DFT results

Task: estimate the PBE result for orthorhombic CdPt₂Ba₂ in Immm.
Answer: net spin moment 0.0 Bohr magnetons per atom

Task: estimate the r²SCAN+rVV10 result for YPaO4 in I41/amd.
Answer: net spin moment 0.0 Bohr magnetons per atom

Q: What does r2SCAN give for tetragonal HfScF₇ in P4₂nm?
A: The net spin moment is 0.0 Bohr magnetons per atom.

Task: estimate the r²SCAN+rVV10 result for gamma-germanium nitride.
Answer: net spin moment 0.0 Bohr magnetons per atom